Q: What does PBEsol give for GeSi4C5 [Cm]?
A: The formation energy is 0.6 eV/atom.

Task: estimate the SevenNet-0 (machine-learned potential) result for AlLa2Ni8Si [Immm].
Answer: lowest optical phonon at the zone centre (negative if imaginary) 54.12 cm⁻¹